Relaxed structures from a DFT study of interstitial H near the interface of SiO2 on the polar faces of 4H-SiC (model 3)

They can include metastable forms and reference structures, such as a clean host or a free molecule. Learned potentials proposed many of the starting structures, and made any amorphous part.

A periodic cell (C182H17O124Si238, charge +1), relaxed in HSE06:
561
Lattice="10.6704 11.089 0 -11.524 11.089 0 -0.2774 0.1456 26.3739" pbc="T T T"
C -7.777 7.517 0.53
C 4.133 4.511 0.611
C 3.281 7.5 0.585
C 3.685 15.59 0.624
C 0.038 0.064 0.743
C -0.968 3.027 0.733
C 1.159 5.232 0.745
C 5.511 9.67 0.683
C -0.379 11.163 0.704
C -3.498 11.85 0.654
C 7.612 11.896 0.657
C -6.505 12.623 0.723
C 4.597 12.626 0.73
C -1.386 14.111 0.736
C -4.377 14.845 0.671
C 6.688 14.858 0.701
C 1.956 2.198 0.75
C -1.808 5.975 0.787
C -4.792 6.735 0.769
C 6.323 6.721 0.764
C 0.336 8.178 0.765
C -2.622 8.96 0.772
C 8.52 8.979 0.83
C -8.69 10.435 0.843
C 2.417 10.428 0.841
C 1.547 13.3 0.805
C 0.73 16.325 0.752
C -2.225 17.061 0.807
C -0.085 19.268 0.792
C -5.643 9.695 0.852
Si -7.813 13.858 1.245
Si -1.324 1.277 1.276
Si 0.726 3.512 1.344
Si -2.256 4.249 1.325
Si 2.871 5.755 1.266
Si -6.084 7.962 1.334
Si 5.02 7.957 1.299
Si -0.88 9.454 1.345
Si 4.189 10.898 1.306
Si -1.75 12.359 1.263
Si -4.788 13.11 1.307
Si 6.308 13.12 1.328
Si 3.295 13.853 1.288
Si -2.67 15.336 1.331
Si -5.663 16.077 1.304
Si 5.412 16.088 1.318
Si 2.444 16.85 1.254
Si 1.615 19.764 1.349
Si -0.106 6.463 1.362
Si -3.078 7.203 1.364
Si 2.03 8.67 1.366
Si -3.934 10.178 1.392
Si 7.184 10.196 1.361
Si -6.942 10.923 1.37
Si 0.304 14.605 1.366
Si -0.53 17.556 1.379
Si -3.489 18.299 1.368
Si -1.288 20.544 1.415
Si 1.199 11.641 1.634
Si -9.907 11.65 1.626
C 0.747 3.508 3.233
C -2.246 4.244 3.216
C 2.887 5.741 3.175
C -0.099 6.468 3.243
C -3.085 7.218 3.239
C -6.092 7.945 3.221
C 5.011 7.951 3.195
C -0.935 9.431 3.238
C 7.17 10.172 3.235
C 4.168 10.895 3.211
C -1.796 12.369 3.188
C 9.303 12.373 3.198
C -4.794 13.111 3.196
C 6.302 13.114 3.21
C -7.804 13.862 3.17
C 3.299 13.86 3.194
C 0.318 14.601 3.246
C -2.669 15.33 3.221
C -5.66 16.074 3.192
C 5.427 16.079 3.203
C 2.46 16.837 3.17
C -3.506 18.31 3.244
C 1.621 19.762 3.246
C 2.037 8.674 3.251
C -3.927 10.168 3.256
C -6.946 10.912 3.254
C -0.523 17.558 3.258
C -1.342 20.524 3.288
C -9.912 11.644 3.416
C 1.181 11.637 3.417
Si 2.458 4.013 3.83
Si -3.523 5.479 3.844
Si 4.587 6.223 3.827
Si 6.724 8.441 3.848
Si -3.085 13.602 3.836
Si 8.014 13.604 3.84
Si -6.087 14.35 3.818
Si 5.013 14.352 3.832
Si 2.032 15.106 3.836
Si -3.947 16.569 3.843
Si 4.154 17.312 3.845
Si 0.308 1.803 3.909
Si -0.534 4.745 3.859
Si 1.61 6.952 3.864
Si -1.374 7.703 3.869
Si -4.376 8.436 3.86
Si -7.358 9.177 3.878
Si 3.741 9.174 3.861
Si 0.756 9.887 3.93
Si -2.217 10.657 3.869
Si 8.882 10.66 3.873
Si -5.224 11.394 3.862
Si 5.877 11.391 3.854
Si 2.915 12.142 3.896
Si -8.191 12.157 3.911
Si -0.12 12.891 3.908
Si -0.961 15.836 3.869
Si 1.185 18.045 3.87
Si -1.796 18.795 3.885
Si 0.346 20.983 3.943
C 2.462 4.008 5.731
C -3.52 5.479 5.736
C 4.588 6.221 5.723
C -4.377 8.432 5.748
C 6.721 8.434 5.74
C -5.221 11.388 5.749
C 5.875 11.386 5.742
C -3.086 13.603 5.732
C 8.012 13.606 5.735
C -6.081 14.348 5.717
C 5.018 14.349 5.725
C 2.035 15.099 5.734
C -3.946 16.568 5.735
C 4.158 17.308 5.736
C 0.32 1.794 5.787
C -0.525 4.746 5.75
C 1.611 6.956 5.755
C -1.377 7.703 5.76
C -7.36 9.177 5.766
C 3.737 9.176 5.753
C 0.755 9.902 5.805
C -2.224 10.651 5.759
C 8.87 10.653 5.763
C -8.2 12.145 5.787
C 2.9 12.138 5.775
C -0.109 12.882 5.784
C -0.953 15.836 5.758
C 1.186 18.048 5.761
C -1.803 18.791 5.771
C 0.338 20.996 5.816
Si -5.658 16.076 6.347
Si 0.758 3.52 6.384
Si -2.232 4.247 6.356
Si 2.889 5.727 6.371
Si -0.095 6.471 6.383
Si -3.087 7.204 6.366
Si -6.084 7.939 6.376
Si 5.014 7.94 6.367
Si 2.039 8.672 6.403
Si -0.954 9.418 6.41
Si -3.938 10.152 6.372
Si 7.158 10.152 6.37
Si -6.927 10.9 6.388
Si 4.172 10.896 6.381
Si -9.915 11.648 6.41
Si 1.18 11.644 6.399
Si -1.811 12.376 6.382
Si 9.287 12.378 6.384
Si -4.799 13.115 6.351
Si 6.299 13.114 6.35
Si -7.782 13.871 6.373
Si 3.314 13.868 6.369
Si 0.33 14.609 6.384
Si -2.66 15.335 6.357
Si 5.44 16.076 6.353
Si 2.46 16.817 6.379
Si -0.521 17.561 6.389
Si -3.516 18.294 6.365
Si 1.614 19.763 6.415
Si -1.378 20.51 6.411
C -2.223 4.25 8.235
C -3.08 7.205 8.248
C -4.802 13.109 8.232
C 6.296 13.109 8.23
C 3.307 13.864 8.247
C -2.651 15.338 8.236
C -5.66 16.076 8.232
C 5.438 16.076 8.235
C -3.509 18.294 8.247
C 0.764 3.517 8.271
C 2.884 5.728 8.26
C -0.088 6.478 8.272
C -6.086 7.935 8.261
C 5.011 7.935 8.253
C 2.035 8.677 8.291
C -0.951 9.421 8.299
C -3.938 10.141 8.257
C 7.16 10.141 8.254
C -6.934 10.894 8.267
C 4.164 10.892 8.26
C -9.919 11.646 8.301
C 1.177 11.644 8.291
C -1.807 12.37 8.256
C 9.292 12.371 8.257
C -7.789 13.866 8.252
C 0.335 14.604 8.271
C 2.456 16.816 8.266
C -0.515 17.567 8.277
C 1.608 19.766 8.301
C -1.377 20.512 8.301
Si -3.938 3.754 8.831
Si -4.367 14.843 8.832
Si 2.042 2.286 8.919
Si -0.948 3.005 8.872
Si 4.154 4.492 8.885
Si 1.183 5.242 8.908
Si -1.794 5.98 8.876
Si -4.786 6.714 8.864
Si 6.31 6.713 8.861
Si 3.308 7.441 8.916
Si 0.331 8.197 8.942
Si -2.651 8.916 8.918
Si -5.65 9.659 8.883
Si 5.447 9.658 8.878
Si -8.639 10.404 8.918
Si 2.457 10.403 8.909
Si -0.535 11.147 8.928
Si 10.563 11.148 8.931
Si -3.514 11.872 8.861
Si 7.585 11.872 8.857
Si -6.519 12.628 8.871
Si 4.578 12.626 8.865
Si 1.615 13.372 8.913
Si -1.376 14.092 8.871
Si 3.726 15.58 8.884
Si 0.754 16.33 8.91
Si -2.223 17.069 8.876
Si 2.88 18.529 8.922
Si -0.097 19.287 8.946
Si -3.078 20.005 8.916
C -0.946 2.993 10.749
C -3.932 3.755 10.692
C -4.777 6.715 10.738
C -3.52 11.856 10.732
C 7.579 11.858 10.727
C 4.568 12.623 10.746
C -1.375 14.079 10.749
C -4.362 14.841 10.693
C -5.205 17.803 10.736
C -0.114 0.066 10.841
C 4.145 4.49 10.776
C 1.177 5.244 10.807
C -1.776 5.984 10.759
C 3.299 7.434 10.824
C -2.64 8.904 10.831
C -5.653 9.649 10.767
C 5.444 9.649 10.76
C -8.642 10.406 10.812
C 2.453 10.406 10.8
C -0.541 11.154 10.837
C -6.53 12.623 10.754
C -9.478 13.379 10.827
C 1.619 13.377 10.82
C 3.718 15.579 10.773
C 0.748 16.331 10.807
C -2.205 17.071 10.759
C 2.871 18.522 10.828
C -3.067 19.992 10.827
C 0.337 8.211 10.862
C -0.091 19.3 10.865
Si -2.213 4.248 11.303
Si -5.222 4.985 11.292
Si -4.802 13.108 11.277
Si 6.296 13.11 11.268
Si -2.643 15.335 11.3
Si -5.649 16.074 11.293
Si 0.739 3.519 11.408
Si -3.072 7.157 11.427
Si -6.074 7.917 11.38
Si 5.025 7.918 11.379
Si -3.942 10.137 11.383
Si 7.156 10.137 11.374
Si -6.925 10.89 11.388
Si 4.169 10.889 11.376
Si 1.18 11.649 11.43
Si -9.918 11.65 11.436
Si -1.858 12.381 11.424
Si 9.24 12.384 11.421
Si 0.312 14.604 11.403
Si -3.5 18.246 11.427
Si 2.873 5.704 11.468
Si -0.085 6.479 11.459
Si -9.049 8.697 11.489
Si 2.051 8.699 11.485
Si -0.947 9.439 11.512
Si -7.762 13.869 11.464
Si 3.335 13.868 11.458
Si 2.443 16.791 11.466
Si -0.514 17.567 11.458
Si -1.377 20.528 11.513
C -2.184 4.26 13.126
C -5.24 4.989 13.105
C -4.808 13.082 13.088
C 6.29 13.086 13.076
C -2.615 15.345 13.121
C -5.665 16.076 13.106
C 7.141 10.112 13.246
C 0.71 3.526 13.289
C -3.067 7.106 13.35
C -6.07 7.879 13.252
C 5.031 7.881 13.252
C -3.957 10.107 13.26
C -6.907 10.88 13.273
C 4.186 10.881 13.255
C -9.917 11.683 13.321
C 1.181 11.682 13.312
C 9.184 12.398 13.347
C 0.283 14.61 13.283
C 2.868 5.68 13.427
C -0.06 6.493 13.379
C -9.018 8.724 13.426
C 2.084 8.726 13.42
C -1.914 12.392 13.353
C -7.725 13.873 13.444
C 3.371 13.874 13.434
C 2.434 16.767 13.422
C -0.489 17.58 13.379
C -3.496 18.196 13.351
C -0.941 9.466 13.477
C -1.373 20.556 13.477
Si 5.89 11.42 13.742
Si 0.239 1.804 13.835
Si -2.816 2.659 13.841
Si 4.638 6.139 13.848
Si -4.356 8.345 13.826
Si 6.744 8.354 13.826
Si -5.201 11.419 13.767
Si -0.186 12.888 13.832
Si -3.241 13.747 13.846
Si 4.202 17.225 13.839
Si -0.581 4.769 13.891
Si -3.561 5.266 13.862
Si -8.161 12.115 13.911
Si 2.936 12.116 13.9
Si -5.873 14.393 13.874
Si 5.223 14.391 13.868
Si -1.01 15.851 13.877
Si -3.986 16.355 13.862
Si 2.393 3.919 14.029
Si 1.653 7.002 14.025
Si -1.382 7.687 14.005
Si -7.243 9.155 13.953
Si 3.86 9.161 13.951
Si -2.321 10.664 13.997
Si 8.771 10.672 13.99
Si 1.964 15.004 14.023
Si 1.222 18.086 14.03
Si -1.812 18.775 14.005
Si -10.293 9.997 14.06
Si 0.812 9.999 14.061
C -3.937 3.732 15.081
C -4.36 14.822 15.087
O 0.094 1.879 15.449
O -5.086 11.628 15.388
O 5.977 11.624 15.356
O -0.327 12.96 15.445
O -0.875 4.848 15.531
O 4.869 5.925 15.459
H -1.407 7.656 15.487
O -4.393 8.22 15.452
O 6.72 8.258 15.45
O -8.095 11.926 15.537
O 3.002 11.941 15.523
O -1.313 15.916 15.51
O 4.404 17.014 15.451
H -1.833 18.742 15.488
O -6.877 9.106 15.589
O 4.236 9.127 15.583
O -2.653 10.677 15.637
O 8.435 10.713 15.623
O 2.061 3.639 15.663
O 1.776 7.203 15.662
O -10.082 10.247 15.711
O 1.029 10.251 15.707
O 1.631 14.729 15.658
O 1.348 18.283 15.673
H -3.934 3.72 16.165
H -4.358 14.819 16.172
Si -4.016 11.051 16.446
Si 7.071 11.117 16.422
Si 1.023 2.659 16.506
Si -5.556 8.686 16.47
Si 5.563 8.736 16.474
Si 0.603 13.739 16.503
Si -9.131 11.264 16.579
Si 1.988 11.265 16.581
Si 4.269 17.084 17.043
Si -0.553 4.898 17.114
Si 4.724 6.034 17.05
Si -1.007 15.965 17.091
Si 1.885 6.776 17.215
Si 1.432 17.839 17.224
O -4.823 9.893 17.265
O 6.299 9.949 17.261
O -9.815 12.544 17.325
O 1.292 12.542 17.323
O 7.368 12.353 17.4
O 0.036 3.445 17.515
O 0.614 5.894 17.512
O 3.192 5.884 17.473
O -5.88 7.474 17.494
O 5.249 7.51 17.485
O -3.697 12.189 17.535
O -0.398 14.524 17.502
O 2.738 16.948 17.49
O 0.139 16.984 17.499
O 5.053 15.862 17.73
O -8.394 10.55 17.828
O 2.755 10.554 17.8
O -6.038 15.908 17.786
O -2.202 16.54 18.031
O -1.715 5.482 18.087
O 1.872 7.875 18.401
O 1.408 18.922 18.439
Si 7.146 12.755 18.923
Si -4.028 12.642 19.014
O -4.655 14.119 19.064
O 6.652 14.296 19.073
Si -5.879 15.165 19.204
Si 5.319 15.212 19.183
O -0.526 7.689 19.42
Si 2.647 10.548 19.412
Si -8.578 10.575 19.425
Si -1.905 17.321 19.444
O -1.026 18.705 19.427
Si -1.451 6.348 19.458
Si 0.977 8.243 19.711
O 6.046 11.812 19.657
O 8.57 12.515 19.656
O -7.17 14.292 19.658
O 4.081 14.315 19.707
Si 0.461 19.286 19.713
O -9.953 9.81 19.843
O 1.227 9.849 19.842
O -5.047 11.604 19.819
O -2.645 12.657 19.841
O -2.921 6.863 19.873
O 3.896 9.627 19.899
O -7.257 9.749 19.982
O -3.352 17.723 20.013
O 2.713 12.04 20.057
O -8.554 12.054 20.09
O -5.127 5.376 20.185
O -5.561 16.281 20.317
O -1.115 16.231 20.368
O 5.907 7.851 20.535
O -5.127 8.042 20.529
O -0.804 5.342 20.552
Si -4.277 6.643 20.687
Si -7.795 13.309 20.78
Si 3.461 13.275 20.794
Si -4.756 17.601 20.788
Si -6.395 8.886 20.991
Si 4.832 8.957 21.034
O 1.427 7.632 21.154
O 0.899 18.723 21.185
Si 5.889 11.724 21.278
Si 8.731 12.613 21.254
Si -5.337 11.738 21.4
Si -2.548 12.798 21.433
O -1.28 2.938 21.552
O 5.656 10.184 21.719
O -6.605 12.644 21.701
O 4.641 12.649 21.712
O 2.489 14.095 21.788
O -8.698 14.16 21.791
O -2.233 14.31 21.843
Si -1.208 15.567 21.834
Si -0.748 4.405 21.86
O -7.282 7.973 21.927
O 9.675 11.495 21.921
O 7.243 12.377 21.89
O -1.428 11.805 21.999
O 2.886 5.734 22.101
O 3.856 8.19 22.057
O -5.766 10.15 22.084
O -3.989 12.285 22.067
O 2.248 16.724 22.087
O -3.914 6.339 22.226
Si 2.53 7.309 22.295
Si 1.996 18.298 22.283
O 0.205 15.114 22.446
O -4.425 17.37 22.358
O 0.706 4.347 22.526
Si 1.804 15.269 22.645
Si 2.306 4.334 22.662
O -1.857 16.683 22.788
O -1.741 4.966 22.98
O -1.836 9.581 23.317
O -2.643 20.551 23.301
Si -2.941 5.896 23.422
Si 9.52 10.944 23.424
Si -3.288 17.001 23.433
Si -1.43 11.131 23.452
O -4.298 8.652 23.618
Si -5.523 9.652 23.781
O 2.062 7.613 23.853
O 1.707 18.71 23.85
O -2.238 7.177 24.116
O -11.214 11.069 24.111
O 0.033 11.329 24.06
O 2.742 4.23 24.227
Si -2.786 8.663 24.233
O 2.209 15.269 24.224
O -6.793 8.944 24.45
O -2.485 11.831 24.45
O 8.541 11.782 24.384
O -3.679 15.809 24.421
O -3.029 18.253 24.392
O 6.462 8.762 24.505
O -5.06 10.987 24.509
Si -3.459 19.78 24.46
O -3.757 5.19 24.593
O -6.215 15.242 24.615
O 3.968 9.15 24.7
O 5.877 11.241 24.702
O -4.477 13.406 24.692
O 6.944 13.641 24.665
O 4.732 14.937 24.686
O 3.721 17.384 24.726
O 4.122 6.434 24.774
Si -7.762 7.683 24.998
Si 3.954 4.854 25.126
Si 3.202 7.756 25.055
Si 3.457 15.815 25.129
Si 5.372 9.767 25.2
Si -3.918 11.994 25.179
Si 7.177 12.129 25.171
Si -4.753 14.9 25.196
Si 6.255 14.963 25.238
Si -10.689 11.502 25.568
Si 0.476 11.589 25.575
O 1.366 1.985 25.723
O -2.883 9.264 25.707
O -9.318 10.589 25.793
O 1.781 10.61 25.8
O 1.001 13.141 25.768
O -2.929 20.442 25.822
H -1.21 3.197 26.01
H 0.829 5.363 26.022
H -5.047 6.875 26.048
H 6.073 6.874 26.044
H 0.089 8.31 26.041
H -6.794 12.708 26.001
H 4.312 12.759 26.008
H -1.621 14.301 26.014
H 0.384 16.454 26.03
H -2.062 6.143 26.071
H -5.949 9.888 26.148
H -2.476 17.227 26.092
H -0.378 19.42 26.07
